DFT results

r2SCAN run on O vacancy with added H and F near the interface of orthorhombic Hf0.5Zr0.5O2(100) on amorphous SiO2, 0.7 Å into the orthorhombic Hf0.5Zr0.5O2 from interface 1 (remark: one site in one model; one charge is only metastable; the same calculation in HSE06 missed its lab check) finished: transition level above valence band of orthorhombic Hf0.5Zr0.5O2 (+2/+1) = 4.52 eV